Computed values

DD-PBE0 on HSE06 geometries gives a complex of a niobium atom occupying a zirconium lattice site and an oxygen vacancy in monoclinic zirconium dioxide (P21/c, #14) (0 charge state, spin-1/2, at the O site with 4 Zr neighbors at an average distance of 2.21 Å, near-C1 symmetry) a spin population summed over all Nb atoms of 0.78 electrons, a spin population summed over all O atoms of 0.19 electrons and a spin population summed over all Zr atoms of 0.04 electrons.